Computed values

Ti4CuGe3 (I4/mcm) by r2SCAN → site moments (Ti) 0.35 μB
tetragonal AlGaCu₂Ni₂Zr₂ (P4̄m2, No. 115) by r2SCAN → electrons per atom (filled shells, Ga 4s) 1.2, band centre from the Fermi level (filled shells, Ga 4s) -7.23 eV, electrons per atom (filled shells, Ga 4p) 2.7, band centre from the Fermi level (filled shells, Ga 4p) -3.15 eV, electrons per atom (filled shells, Al 3p) 2.7, band centre from the Fermi level (filled shells, Al 3p) -3.11 eV
monoclinic CaMgPO₄F (C2/c, No. 15) by r2SCAN → distance to the next valence band 0.00 eV
tetragonal AlFe₂Si (P4/mmm, No. 123) by r2SCAN → site moments (Fe) 0.22 μB
Ba2Sr2Sb2O (I4/mmm) by r2SCAN+rVV10 → elastic constant (C11) 86.2 GPa, elastic constant (C12) 27.0 GPa, elastic constant (C13) 21.8 GPa, elastic constant (C33) 76.2 GPa, elastic constant (C44) 21.1 GPa, elastic constant (C66) 41.2 GPa
monoclinic Ga₂Ru₂Ca₂C (C2/m, No. 12) by r2SCAN → colour CIELAB (L*) 75, colour CIELAB (a*) 1, colour CIELAB (b*) 0.00, colour CIELAB (C*) 1
rhombohedral AuGdS₂ (R3̄m, No. 166) by r2SCAN+rVV10 → electron mass (in the ab plane) 0.91 m_e, electron mass (along c) 0.80 m_e
triclinic GaAu₄Mn (P1̄, No. 2) by r2SCAN → volume 17.0 Å³/atom
tetragonal Ir₄Ba₃Ge₁₆ (I4/mmm, No. 139) by r2SCAN → resistivity times mean free path along worst axis 31.9 ×10⁻¹⁶ Ω m²
Cs3RbV2O7 (C2/m) by r2SCAN → volume 21.1 Å³/atom
orthorhombic In₂Ba₃P₄ (Pnnm, No. 58) by r2SCAN with spin–orbit coupling → valence spin splitting 0.00 meV, valence spin splitting coefficient α 0.00 eV Å, conduction spin splitting 0.00 meV, conduction spin splitting coefficient α 0.00 eV Å
cubic FeV₆Si (Pm3̄, No. 200) by r2SCAN → plasma frequency 2.66 eV, rms Fermi velocity 2.00 ×10⁵ m/s, resistivity times mean free path 15.3 ×10⁻¹⁶ Ω m²
rhombohedral PaScPb₂S₆ (R3, No. 146) by r2SCAN+rVV10 → hole mass (in the ab plane) 2.2 m_e, hole mass (along c) 1.9 m_e
monoclinic Al₂Au₈Sc (C2/m, No. 12) by r2SCAN → absorption of a small sphere in water (400 to 700 nm) 15 μm²/μm³, absorption of a small sphere in water (700 to 1350 nm) 3.6 μm²/μm³
tetragonal AuCu₉Pd₂ (P4/mmm, No. 123) by r2SCAN → interband ε2 (0.5 eV) 46, interband ε2 (0.75 eV) 46, interband ε2 (1 eV) 36, interband ε2 (1.25 eV) 24, interband ε2 (1.5 eV) 19, interband ε2 (2 eV) 13
cubic Pt₆Pd₂B (Fm3̄m, No. 225) by r2SCAN → plasma frequency 5.58 eV, rms Fermi velocity 3.71 ×10⁵ m/s, resistivity times mean free path 6.90 ×10⁻¹⁶ Ω m²
tetragonal AuTaTi₂C (P4/mmm, No. 123) by r2SCAN → states at the Fermi level 0.79 per eV per atom
Sr3BiRhO6 (R-3c) by r2SCAN → electrons per atom (filled shells, O 2p) 5.1, band centre from the valence band top (filled shells, O 2p) -3.33 eV
monoclinic V₂Cs₄Se₇ (C2/m, No. 12) by r2SCAN+rVV10 → mean Bader charge (Cs) 0.81 e, mean Bader charge (V) 1.44 e, mean Bader charge (Se) -0.88 e
Rb3Ca2Br7 (I4/mmm) by r2SCAN+rVV10 → mean Bader basin volume (Rb) 31.8 Å³, mean Bader basin volume (Ca) 13.0 Å³, mean Bader basin volume (Br) 43.8 Å³
PaPt6In (P4/mmm) by r2SCAN → electrons per atom (filled shells, Pa 6d) 3.3, band centre from the Fermi level (filled shells, Pa 6d) -4.62 eV, electrons per atom (filled shells, Pa 5f) 1.7, band centre from the Fermi level (filled shells, Pa 5f) -3.08 eV, electrons per atom (filled shells, Pt 5d) 8.9, band centre from the Fermi level (filled shells, Pt 5d) -3.70 eV
rhombohedral BiHo₃K₄Te₈ (R3̄m, No. 166) by r2SCAN+rVV10 → distance to the next valence band 0.00 eV
orthorhombic NbRb₃S₄ (Pnma, No. 62) by r2SCAN+rVV10 → electron effective mass 2.40 m_e
MnNi2Au (P4/mmm) by r2SCAN → interband ε2 (0.5 eV) 46, interband ε2 (0.75 eV) 20, interband ε2 (1 eV) 20, interband ε2 (1.25 eV) 19, interband ε2 (1.5 eV) 20, interband ε2 (2 eV) 31